Task: estimate the NEVPT2 result for Ba2Sc2O5 (space group Pc).
Answer: E(⁴T_2) of Cr³⁺ 1.79 eV and Cr³⁺ ⁴T1(F) band energy 2.83 eV

Task: estimate the NEVPT2 result for Ga4(P2O7)3 (space group P21212).
Answer: E(⁴T_2) of Cr³⁺ 1.90 eV and Cr³⁺ ⁴T1(F) band energy 2.89 eV